Calculations on Mg14NbBi (space group P-6m2) with DFT-r2SCAN yield a density of states within about 0.4 eV of the Fermi level of 0.464 states/eV per atom.
With HSE03, we obtain for Sr$_2$Pd$_4$Sn$_3$As (space group P-4m2, No. 115) a density of states within about 0.4 eV of the Fermi level of 0.440 states/eV per atom.
With SCAN+rVV10, we obtain for a Co$_{\mathrm{Pt}}$ center in Pt$_2$Pd (space group I4/mmm, No. 139) (1 of 18 replaced) a density of states within about 0.4 eV of the Fermi level of 1.344 states/eV per atom, a spin polarisation near the Fermi level of -9.96 % and a largest spin moment on one atom of 2.393 μB.
With EV93, we obtain for In substituting for Cu in Ag2CuAlSe4 (space group I-4) (1 in 4) a density of states within about 0.4 eV of the Fermi level of 0.553 states/eV per atom.